Simulation summary

Q: What does mBEEF give for trigonal Ir₃MnSc₂ [#164]?
A: The magnetic moment per atom is 0.74 μB per atom.

Task: estimate the r2SCAN+SOC result for trigonal AlBi₂In₅P₄ [#156].
Answer: mean atomic volume 28.6 Å^3/atom

Q: What does HSE06 hybrid DFT give for K4Co7O16 [P21] (remark: doubtful: the cell isn't fully relaxed)?
A: The magnetic moment per atom is 0.41 μB per atom.

Q: What does r2SCAN meta-GGA give for monoclinic AuNaTe₂ [#12] ((001) biaxial strain, ε = -1%)?
A: The density of states within about 0.2 eV of the Fermi energy is 0.161 states/eV per atom, the avg. Fermi velocity v_F is 8.067 10⁵ m/s, the E(ε) − E(0) is 1.034 meV/atom and the average in-plane stress (σ_xx + σ_yy)/2 (tensile > 0) is -0.481 GPa.

Q: What does DFT-LDA give for tetragonal O₄SnV [#109] (↑↑↓↓)?
A: The density of states within about 0.4 eV of the Fermi energy is 0.430 states/eV per atom, the largest local spin magnetic moment μ_spin is 0.796 μB and the energy relative to the ferromagnetically initialized solution is 49.34 meV per V atom.

Task: estimate the PET-OMat-S (machine-learned potential) result for cubic CuGe [#198].
Answer: mean atomic volume 15.2 Å^3/atom

Task: estimate the rev-vdW-DF2 result for ZrSnPtS6 [P3m1] (+0.5% biaxial strain in the (0001) plane).
Answer: CBM effective mass 0.54 mₑ

Task: estimate the r2SCAN meta-GGA result for monoclinic Ge₃SiWZr [#5].
Answer: D_calc 8.865 g/cm³, mean nearest-neighbor separation 2.591 Å, cell length a 4.962 Å, unit-cell parameter b 8.990 Å, unit-cell parameter c 5.030 Å and angle between the a and c axes of the conventional cell 119.5 deg

Task: estimate the HSE06 hybrid DFT result for rhombohedral CoPd₅ [#155] ((0001) biaxial strain, ε = -3%).
Answer: density of states within about 0.2 eV of the Fermi energy 0.461 states/eV per atom, spin polarization near E_F -53.99 % and largest local spin magnetic moment μ_spin 2.529 μB

Q: What does optB88-vdW give for rhombohedral Al₃Ga₅N₄P₄ [#160] (remark: doubtful: it includes the strain energy of another functional's geometry)?
A: The ΔE_f is -0.51 eV atom⁻¹.

Task: estimate the DFT (PBEsol) result for tetragonal BeTe₂Zn [#115] ((001) biaxial strain, ε = -1.5%) (remark: without LO-TO splitting).
Answer: maximum zone-center phonon frequency (no LO-TO splitting) 484 cm^-1

Task: estimate the r2SCAN meta-GGA result for orthorhombic AsGa₃InSb₃ [#38].
Answer: compression modulus 54 GPa

Task: estimate the vdW-DF-cx result for monoclinic BaSb [#12].
Answer: calculated band gap 0.00 eV

Task: estimate the HSE06 hybrid DFT result for monoclinic Cu₄Ge₂SSe₄Te [#8] ((010) biaxial strain, ε = -1%).
Answer: mean atomic volume 21.9 Å^3/atom

Task: estimate the mBEEF result for Mg6MnAs2 [P3].
Answer: magnetic moment per atom 0.40 μB per atom

Task: estimate the rev-vdW-DF2 result for trigonal S₅TeZr₃ [#157].
Answer: ΔE_f -1.56 eV atom⁻¹